Simulation summary

PBE+D3(BJ) gives Sn₂GeSe₆ (C2/m) a lowest zone-center optical phonon frequency (negative if imaginary) of 46.09 cm-1.
PET-OMAD-S (machine-learned potential) predicts that magnesium cadmium zinc sulfide (MgCd₂ZnS₄) (P3m1) has a shear modulus (VRH average) of 19.20 GPa, a polycrystalline Young's modulus (Hill) of 52.18 GPa, an elastic constant C11 of 86.82 GPa, an elastic constant C12 of 50.81 GPa, an elastic constant C13 of 43.33 GPa and an elastic constant C33 of 106.9 GPa.